Calculated properties

## HgWO₄ (mercury tungstate) (C2/c), F-for-O substitution (4-fold site), 1/16 substitution
r2SCAN+rVV10 results
theoretical largest Eg near the Fermi energy: 2.266 eV
theoretical occupied-unoccupied gap: 0.000 eV

## BiSeI (Pnma), (010) surface, 4.2 Å film
LDA results
remark: doubtful: it includes the strain energy of another functional's geometry
surface formation energy: 0.32 J/m2

## Pb₃O₄ (red lead) (Pbam), Ta-for-Pb substitution (site 1 of 2), 1/12 substitution
r2SCAN results
theoretical largest Eg near the Fermi energy: 0.244 eV
theoretical occupied-unoccupied gap: 0.000 eV
experiment: undoped Pb3O4 (red lead, P42/mbc): band gap = 2.25 eV

## La₃ScSn₁₂ (P4/mmm), neutral vacancy on the Sn sublattice (site 5 of 5), 32-atom host supercell, chemical potentials taken from the elemental phases
AM05 results
remark: doubtful: it includes the strain energy of another functional's geometry
energy of formation: 0.82 eV

## Cs₂TlMnCl₆, (110)-cut slab, thickness t ≈ 8 Å (ordered-cell indices), Br substitution at the outermost Cl sites
HSEsol results
remark: doubtful: this k-mesh is coarse for a metal
work function Φ: 5.93 eV

## Ca₃La₂ (R3̄m), neutral vacancy on the La sublattice, 35-atom supercell
r2SCAN results
DOS within ~0.4 eV of EF: 1.302 states/eV per atom

## CaAg₂SiSe₄ (I222), (100)-oriented surface, t_film = 10.6 Å
HISS results
remark: doubtful: the cells may differ in a second way, such as a distortion that only some of them made, so their differences needn't come from the stated change
theoretical minimum vertical band gap: 1.851 eV

## MnPt₆Ni₅ (P2/m), (001)-oriented surface, t_film = 19.4 Å
HSE06 results
theoretical bandgap: 0.00 eV

## ZrNiSi (P4/nmm), Pt-for-Ni substitution, 1/8 substitution
PBEsol results
DOS within ~0.4 eV of EF: 0.590 states/eV per atom

## TaPd₂ (I4/mmm), (001)-oriented surface, t_film = 8.4 Å
PBEsol results
surface formation energy: 2.35 J/m2

## Ti₅Ge₃ (P6₃/mcm), Ir-for-Ge substitution, 1/12 substitution
r2SCAN+SOC results
DOS within ~0.4 eV of EF: 0.742 states/eV per atom

## La₂MnRh₃Sb₄ (P4̄m2)
PBEsol results
lattice parameter a: 4.508 Å
unit-cell parameter c: 10.54 Å

## V₆MnCo (P4/mmm), neutral H interstitial defect, 32-atom host supercell, chemical potentials taken from the elemental phases
r2SCAN results
energy of formation: 0.11 eV

## Ca₂Pd₆Sn (P3̄m1), (0001)-oriented surface, t_film = 6.0 Å
TM results
DOS within ~0.2 eV of EF: 0.287 states/eV per atom

## MoIr₂Co (Ama2)
PBEsol+DMFT results
theoretical bandgap: 0.00 eV

## SrHfO3 (R-3), neutral Sr vacancy, 30-atom cell
r2SCAN results
average outward relaxation of the first-neighbor shell around the defect: 0.189 Å
maximum change in position of a host atom: 0.292 Å

## IrTe5 (C2/m), (010) surface, 8.1 Å film
MS1 results
DOS within ~0.2 eV of EF: 0.615 states/eV per atom

## CsCl-type PdIn, Sb-for-In substitution, 1/16 substitution
HSE06 results
DOS within ~0.4 eV of EF: 0.268 states/eV per atom

## In₂Te (P3̄m1)
r2SCAN results
lattice parameter a: 4.451 Å
unit-cell parameter c: 5.475 Å
ρ_calc: 6.316 g/cm³
⟨dNN⟩: 3.133 Å
shortest interatomic distance: 3.133 Å
experiment: In2Te (phase not stated): density = 6.47 g/cm³

## AgI (silver iodide) (P6₃mc), neutral vacancy on the I sublattice (site 2 of 2), I-rich limit, 32-atom supercell
r2SCAN+D3(BJ)-ATM results
remark: doubtful: it includes the strain energy of another functional's geometry
energy of formation: 3.02 eV

## ScHfIrCu (F4̄3m), (110)-oriented surface, t_film = 6.8 Å
vdW-DF-cx results
work function Φ: 3.40 eV

## FePtNi (C2), (001) surface, 10.6 Å film
HSE06 results
remark: doubtful: the run may have ended in a false, metastable or unconverged electronic or spin state
net spin moment: 1.54 μB per atom

## MoAl (P4/nmm), (100)-oriented surface, t_film = 9.6 Å
r2SCAN+SOC results
work function Φ: 4.03 eV

## Fe₃Sn (P6₃/mmc), Mn-for-Sn substitution, 1/6 substitution
PBEsol results
DOS within ~0.4 eV of EF: 0.907 states/eV per atom
spin polarisation near the Fermi level: -23.53 %
total magnetic moment per cell: 42.73 μ_B
largest on-site spin moment: 3.279 μ_B

## Bi₂Sb₄Se₃Te₆ (P3m1)
r2SCANh results
theoretical largest Eg near the Fermi energy: 0.537 eV
theoretical occupied-unoccupied gap: 0.537 eV

## MgB₂C₂ (Pnnm), (001)-oriented surface, t_film = 8.3 Å
PET-MAD-S 1.6 (machine-learned potential) results
surface formation energy: 2.71 J/m2

## Sc₅Ru₄Au (P4/mmm), (101)-oriented surface, t_film = 9.4 Å
r2SCAN+SOC results
DOS within ~0.2 eV of EF: 0.703 states/eV per atom

## Ti2Co (Fd-3m)
r2SCAN+SOC results
DOS within ~0.4 eV of EF: 1.115 states/eV per atom

## Cu₃NiTe₄ (P4̄3m)
HSE06 results
DOS within ~0.4 eV of EF: 0.526 states/eV per atom

## Ta₂PdS₆ (C2/m), Te-for-S substitution (site 2 of 3), 1/18 substitution
rVV10 results
DOS within ~0.4 eV of EF: 0.148 states/eV per atom

## Ti₄AuC₂As (P6̄m2)
r2SCAN+SOC results
theoretical bandgap: 0.00 eV

## Gd2S3-type scandium oxide, (100)-oriented surface, t_film = 11.2 Å
r2SCAN results
electron affinity χ: 3.80 eV